DFT results

DFT-PBEsol predicts that In3Ga3P4Sb2 (space group P3m1) has a formation energy of -0.15 eV per atom.

PBEsol+SOC predicts that BaSi2 (space group P6/mmm) (+1% uniaxial strain along [11-20], other dimensions held) has an average DOS within approximately ±0.2 eV of the Fermi level of 0.613 states/eV per atom and a mean Fermi speed of 5.553 10⁵ m/s.

DFT-PBEsol predicts that A15 Mo3Sn (space group Pm-3n) (-1.6% biaxial strain in the (110) plane) has an average DOS within approximately ±0.2 eV of the Fermi level of 0.587 states/eV per atom, a strain energy of 10.76 meV atom⁻¹ and an average of the two in-plane principal stresses (tension taken as positive) of -6.740 GPa.

WC gives In2GaN3 (space group Pm) a theoretical band gap of 0.00 eV.

hybrid DFT (HSE06) gives Rb2NaP (space group P63/mmc) ((0001) in-plane biaxial strain of +0.75%) an average volume per atom of 34.4 Å³/atom.

MACE-MPA-0 (machine-learned potential) predicts that ZnIr2Sn2 (space group P-3m1) has an average volume per atom of 18.5 Å³/atom.

B1WC gives ordered Mg0.75Zn0.25Se0.5Te0.5 (space group R3m) a theoretical band gap of 2.25 eV.

CHGNet 0.3.0+D3(BJ) (machine-learned potential) gives ordered In0.25Al0.75Se (space group P63mc) (at p = 3 GPa) (remark: without LO-TO splitting) an ω_max(Γ) of 426 cm⁻¹.

DFT (r2SCAN) gives VFeCoAl (space group F-43m) an average DOS within approximately ±0.2 eV of the Fermi level of 0.529 states/eV per atom, a mean Fermi speed of 2.134 10⁵ m/s, a spin polarization ratio near the Fermi energy of 92.93 % and a largest atomic spin magnetic moment of 0.827 Bohr magnetons.

rVV10 gives ordered Ta3Te1.5S0.5 (space group Amm2) (under uniaxial strain of -3% in the [010] direction) an average volume per atom of 22.2 Å³/atom.

hybrid DFT (HSE06) predicts that OsRuFe2P8 (space group C2/m) has a lattice parameter a of 9.979 angstrom, a unit cell dimension b of 5.606 angstrom, a cell length c of 7.606 angstrom, a density ρ of 6.706 g/cc, a mean distance to the closest neighbouring atom of 2.249 angstrom and a β (conventional cell) of 130.8 degrees.

DFT (r2SCAN) gives MgGa2Se2Te2 (space group C2) ((100) in-plane biaxial strain of +1%) a strain energy of 0.926 meV atom⁻¹ and an average of the two in-plane principal stresses (tension taken as positive) of 0.501 GPa.

hybrid DFT (HSE06) predicts that Ir2SbAsSe2 (space group P21) has a theoretical band gap of 1.75 eV.

DFT (r2SCAN) predicts that Cs2CuAuO4 (space group Amm2) (remark: without LO-TO splitting) has an ω_max(Γ) of 642 cm⁻¹.

DFT (r2SCAN) predicts that SiN2 (space group Pa-3) (+0.5% uniaxial strain along [110]) (remark: without LO-TO splitting) has an ω_max(Γ) of 1018 cm⁻¹.

DFT-PBEsol gives La3FeSb (space group P4mm) a formation energy of -0.51 eV per atom.

HSE12s gives SrCaRh4Sn4 (space group Cmmm) (+3% uniaxial strain along [001]) an average volume per atom of 22.2 Å³/atom.

DFT (r2SCAN) gives MoIrNiZn (space group I-4m2) (on the lattice of TaIrNiZn) an average DOS within approximately ±0.2 eV of the Fermi level of 0.503 states/eV per atom, a mean Fermi speed of 2.739 10⁵ m/s, a spin polarization ratio near the Fermi energy of 23.79 %, a largest atomic spin magnetic moment of 0.513 Bohr magnetons, a direction-averaged ωp of 3.194 eV and an ab-plane unscreened plasma frequency of 3.508 eV.

DFT (r2SCAN) gives Sc2RuNi (space group P4/mmm) a ρ(300 K) of 6.8 uOhm cm.

PBE0 predicts that LiVF6 (space group Fm-3m) has a theoretical lowest direct bandgap of 5.632 eV.

DFT (LDA) predicts that Hf2NbCN2 (space group Imm2) has a theoretical band gap of 0.00 eV.

DFT (r2SCAN) predicts that Sc2InN3 (space group Immm) (under uniaxial strain of +1% in the [100] direction) has an average volume per atom of 12.0 Å³/atom.

HSE12 gives VTa3 (space group P4/mmm) a theoretical band gap of 0.00 eV.

DFT-PBEsol gives Ba2LuAsO6 (space group Fm-3m) a relative permittivity εr (electronic contribution, averaged over directions) of 4.612, a n∞ (orientational average) of 2.147 and a double refraction (ne − no) of 0.000.